Calculated properties

crystal, case, theory, remark, average length of the bonds to sodium [Å], shortest Na–X bond (X = any bonded atom) [Å], effective coordination number of Na, largest deviation of Na from its ideal lattice site [Å], average length of the bonds to strontium [Å], shortest Sr–X bond (X = any bonded atom) [Å]
perovskite-phase SrTiO₃ with Na occupying 2 of the Sr sites and Nb occupying 2 of the Ti sites in 8 formula units, "P1, one SQS, σij = 0", r2SCAN+rVV10, not checked against measurements; functionals give different space groups, 2.707, 2.450, 10.2, 0.17, 2.701, 2.549